## SiI2 on the Si-terminated (111) surface of CoSi2
rev-vdW-DF2 results
shortest bond from adsorbate Si to surface Co: 2.22 Å
shortest bond from adsorbate Si to surface Si: 2.37 Å
I-Si bond length within the adsorbate: 2.50 Å

## SiHCl2 adsorbed on Co/Si-terminated CoSi(100)
rev-vdW-DF2 results
shortest bond from adsorbate Si to surface Co: 2.23 Å
shortest bond from adsorbate Si to surface Si: 2.78 Å
shortest bond from adsorbate H to surface Co: 1.59 Å
shortest bond from adsorbate Cl to surface Co: 2.46 Å
longest Cl-Si bond length within the adsorbate: 2.25 Å
Si-H bond length within the adsorbate: 1.74 Å